At the MACE-MPA-0 (machine-learned potential) level, ZrSc2Mg (P4/mmm) shows a bulk modulus of 51 GPa.
At the AM05 level, ordered Cd0.25Hg0.75S0.75Te0.25 (Pmn21) (remark: doubtful: it includes the strain energy of another functional's geometry) shows a formation energy of -0.2 eV per atom.
At the HSE12s level, PbMn3 (P63/mmc) shows a lowest optical phonon at the zone centre (negative if imaginary) of 60.26 cm⁻¹.
According to LDA, ZrS3 (zirconium trisulfide) (P21/m) (+1% uniaxial strain along [100]) has a volume of 20 Å³ per atom.
At the PET-MAD-S 1.6 (machine-learned potential) level, Pt3PdGe4 (Pm) shows a bulk modulus of 134 GPa.
According to r²SCAN, Tl3KFr2Cl6 (Amm2) has a formation energy of -1.7 eV per atom.
According to r2SCAN+D3(BJ), AlInS3 (C2/m) has a volume of 23 Å³ per atom.
According to r²SCAN, CuCd2Zn3O6 (R3) (remark: doubtful: the run may have ended in a false, metastable or unconverged electronic or spin state; without LO-TO splitting) has a highest zone-center phonon frequency of 782 cm⁻¹.
At the MS1 level, ZrSi5N8 (R-3m) shows a volume of 9 Å³ per atom.
At the LDA level, YAg2KCl6 (R-3) shows a formation energy of -1.7 eV per atom.
At the PBEsol level, ZnAu2Al (P4/mmm) shows a bulk modulus of 140 GPa.
At the PBEsol level, Bi2GeO5 (Cmc21) (+3% biaxial strain in the (001) plane, other dimensions held) (remark: without LO-TO splitting) shows a highest zone-center phonon frequency of 798 cm⁻¹.
According to rSCAN, BaNi2As2 (C2/m) (remark: doubtful: it includes the strain energy of another functional's geometry) has a formation energy of -0.7 eV per atom.
At the PBEsol level, Sn3SSe2 (C2/m) shows a volume of 25 Å³ per atom.
According to MS-B86bl, IrLu2MgO6 (R-3) has a net magnetic moment of 0.1 μB per atom.
At the HSE12s level, Si5CGe4 (I-4m2) (at 12 GPa) shows a volume of 17 Å³ per atom.
According to r²SCAN, InPd2F8 (C2/m) (+1% uniaxial strain along [010], other dimensions held) has a lowest optical phonon at the zone centre (negative if imaginary) of 69.28 cm⁻¹.
At the HSE06 level, BaPdPO6 (P312) shows a formation energy of -1.5 eV per atom.
According to MACE-MPA-0 (machine-learned potential), Na2CdSTe (P3m1) (remark: without LO-TO splitting) has a highest zone-center phonon frequency of 229 cm⁻¹.
At the PBEsol level, RbCsGeCl4 (I4mm) (+2% uniaxial strain along [110], other dimensions held) shows an energy relative to the unstrained cell of 1.294 meV/atom and a uniaxial stress, positive in tension of 0.635 GPa.
According to r²SCAN, AlSr2AsO6 (Fm-3m) has a mean electron effective mass of 0.30 electron masses.
According to HSE06, ordered Cs0.25Rb0.5K0.25H (P4/mmm) (-4.5% biaxial strain in the (001) plane) has a lattice constant a of 5.799 Å, a lattice constant c of 6.171 Å, a density of 2.776 g/cm³, a mean distance to the nearest neighbour of 2.899 Å, a shortest distance from H to its first shell of neighbours of 2.899 Å and a longest distance from H to its first shell of neighbours of 3.086 Å.
At the PET-OMAD-S (machine-learned potential) level, Sn4SrSe5 (Immm) (-3% uniaxial strain along [010], other dimensions held) (remark: without LO-TO splitting) shows a highest zone-center phonon frequency of 218 cm⁻¹.
According to r²SCAN, Rh5Ag2 (I4/mmm) has a lowest optical phonon at the zone centre (negative if imaginary) of 65.89 cm⁻¹.